Computed values

At the r2SCAN level, monoclinic Th3B2C3 in P2/m shows a resistivity at 300 K of 51.7 μΩ cm.

At the r2SCAN level, rhombohedral Li3Pd2 in R-3m shows a resistivity at 300 K of 3.5 μΩ cm.

At the PBEsol level, tetragonal RuGa2 in I4/mmm shows a resistivity at 300 K of 27.6 μΩ cm.

According to r2SCAN, rhombohedral GaAl2 in R-3m has a resistivity at 300 K of 5.5 μΩ cm.

According to PBEsol, CsCl-type TiOs has a resistivity at 300 K of 3.9 μΩ cm.

According to PBEsol, Sc2Ir3AuZn2 in P4/mmm has a resistivity at 300 K of 8.4 μΩ cm.

According to PBEsol, trigonal TiV3C2As2 in P3m1 has a resistivity at 300 K of 23.8 μΩ cm.

According to r2SCAN, orthorhombic TiVB2 in Amm2 has a resistivity at 300 K of 13.9 μΩ cm.

According to PBEsol, cubic CoRuAl2 in Fm-3m has a resistivity at 300 K of 5.6 μΩ cm.

According to r2SCAN, rock-salt ScBi in Fm-3m has a resistivity at 300 K of 19.6 μΩ cm.

According to PBEsol, tetragonal CaRuBH in P4/nmm has a resistivity at 300 K of 56.3 μΩ cm.

At the r2SCAN level, LiSc2Cd4Al in P4/mmm shows a resistivity at 300 K of 16.1 μΩ cm.

At the PBEsol level, orthorhombic LaPt in Cmcm shows a resistivity at 300 K of 15.7 μΩ cm.

At the r2SCAN level, tetragonal LaIrSb2 in P4/nmm shows a resistivity at 300 K of 35.4 μΩ cm.

According to r2SCAN, antiperovskite Lu3InN in Pm-3m has a resistivity at 300 K of 22.9 μΩ cm.

At the PBEsol level, BaPtC3 in P6/mmm shows a resistivity at 300 K of 7.0 μΩ cm.

Experimentally, MgAg (Pm-3m) has a resistivity of 4.873 μΩ cm. At the PBEsol level, CsCl-type MgAg shows a resistivity at 300 K of 3.7 μΩ cm.

At the r2SCAN level, rhombohedral Li2PdPt in R-3m shows a resistivity at 300 K of 4.2 μΩ cm.

At the PBEsol level, LaRh2Ge2 in I4/mmm shows a resistivity at 300 K of 25.3 μΩ cm.

According to PBEsol, orthorhombic VRh in Cmmm has a resistivity at 300 K of 22.6 μΩ cm.

In the lab, NiSi (Pnma) shows a resistivity of 14 μΩ cm. At the PBEsol level, MnP-type nickel monosilicide in Pnma shows a resistivity at 300 K of 8.8 μΩ cm.

According to PBEsol, orthorhombic LiN in Immm has a resistivity at 300 K of 21.6 μΩ cm.

According to PBEsol, tetragonal ordered ZrGe0.5Si0.5Te in P-4m2 has a resistivity at 300 K of 30.4 μΩ cm.

At the r2SCAN level, tetragonal YThP2 in P4/mmm shows a resistivity at 300 K of 14.0 μΩ cm.